| formula | symmetry | case | method | remark | result |
|---|---|---|---|---|---|
| ScTaRuIr | F-43m | Hf substituting for Ta, 1 in 8 | r²SCAN | - | density of states within about 0.4 eV of the Fermi level 0.769 states/eV per atom |
| Au7Ag3 | P-1 | - | HSE | - | density of states within about 0.4 eV of the Fermi level 0.217 states/eV per atom |
| Al₂GaNi₄Y | R3̄m, No. 166 | point defect Ga(Ni)[0] (13-fold site), supercell of 32 atoms | r²SCAN | doubtful: the average over energy may be far from the value at the Fermi level itself, and can even change the other way | density of states within about 0.4 eV of the Fermi level 0.463 states/eV per atom |
| AlRh₂Mg | Fm3̄m, No. 225 | point defect Cᵢ[0], supercell of 32 atoms | DFT-LDA | - | density of states within about 0.4 eV of the Fermi level 0.280 states/eV per atom |
| La3Ga3Al8 | Immm | - | GGA-PBEsol | - | density of states within about 0.4 eV of the Fermi level 0.359 states/eV per atom |
| Al₄Pt₂Mn | R3̄m, No. 166 | - | r²SCAN | - | density of states within about 0.4 eV of the Fermi level 0.320 states/eV per atom; spin polarisation near the Fermi level 2.55 %; largest spin moment on one atom 3.662 μB |
| Ir₄YB₄ | P4₂/n, No. 86 | point defect O(B), 1/16 substitution | r²SCAN | - | density of states within about 0.4 eV of the Fermi level 0.325 states/eV per atom |
| RhIr₂W | Amm2, No. 38 | point defect V(W)[0] (site 1 of 2), supercell of 32 atoms | vdW-DF-C09 | - | density of states within about 0.4 eV of the Fermi level 0.625 states/eV per atom |
| WSi₄C₅ | R3m, No. 160 | - | r²SCAN | doubtful: the cell's symmetry or starting geometry may have kept it from a lower structure | density of states within about 0.4 eV of the Fermi level 0.238 states/eV per atom |
| Ni₃Fe₃Co₂ | P4mm, No. 99 | - | HSE03 | - | density of states within about 0.4 eV of the Fermi level 0.335 states/eV per atom; spin polarisation near the Fermi level -34.91 %; largest spin moment on one atom 3.255 μB |
| NiTa₃S₆ | P6₃22, No. 182 | point defect Sn(Ni), 1/4 substitution | DFT-LDA | - | density of states within about 0.4 eV of the Fermi level 0.501 states/eV per atom; net spin moment of the cell 0.003 μB; largest spin moment on one atom 0.001 μB |
| Al3B4N6As | R3m | P substituting for N (site 1 of 6), 4.17% P | vdW-DF-cx | - | density of states within about 0.4 eV of the Fermi level 0.048 states/eV per atom |
| Rh₆HfSi₄ | P6̄m2, No. 187 | point defect Ru(Rh) (5-fold site), 1/18 substitution | HSE | - | density of states within about 0.4 eV of the Fermi level 0.265 states/eV per atom |
| Cu₃Au | I4/mmm, No. 139 | - | r2SCAN+SOC | - | density of states within about 0.4 eV of the Fermi level 0.287 states/eV per atom |
| Ni₃Co₃IrMo | P4̄m2, No. 115 | point defect V(Mo)[0], supercell of 32 atoms | GGA-PBEsol | - | density of states within about 0.4 eV of the Fermi level 1.365 states/eV per atom; spin polarisation near the Fermi level -15.46 %; net spin moment of the cell 16.42 μB; largest spin moment on one atom 1.369 μB |
| Pd₃Sr₂Ge | R3̄m, No. 166 | point defect V(Pd)[0], supercell of 24 atoms | SG4 | - | density of states within about 0.4 eV of the Fermi level 0.429 states/eV per atom |
| A15 IrNb₃ | - | - | WC | - | density of states within about 0.4 eV of the Fermi level 0.777 states/eV per atom |
| Ni₅PtFe₂ | R3m, No. 160 | point defect Ru(Fe) (next to 6 Fe and 6 Ni), doped with 12.5% ruthenium | r2SCAN+rVV10 | - | density of states within about 0.4 eV of the Fermi level 0.961 states/eV per atom; spin polarisation near the Fermi level -67.10 %; net spin moment of the cell 37.24 μB; largest spin moment on one atom 3.063 μB |
| Bi₃Ba₇O₂ | I4/mmm, No. 139 | - | DFT-LDA | - | density of states within about 0.4 eV of the Fermi level 0.498 states/eV per atom |
| IrMoZrHf | F4̄3m, No. 216 | - | DFT-LDA | - | density of states within about 0.4 eV of the Fermi level 0.713 states/eV per atom |
| Mo₅Ta₃ | Im3̄m, No. 229 | point defect W(Mo) (next to 8 Mo), 1/20 substitution | TM | - | density of states within about 0.4 eV of the Fermi level 0.592 states/eV per atom |
| Y₆PAs₅ | C2/m, No. 12 | point defect V(As)[0] (site 3 of 3), supercell of 36 atoms | GGA-PBEsol | - | density of states within about 0.4 eV of the Fermi level 0.219 states/eV per atom |
| orthorhombic NiGe | Pnma, No. 62 | - | r2SCAN+rVV10 | - | density of states within about 0.4 eV of the Fermi level 0.305 states/eV per atom |
| AuYSi | P6₃mc, No. 186 | - | r²SCAN | - | density of states within about 0.4 eV of the Fermi level 0.386 states/eV per atom |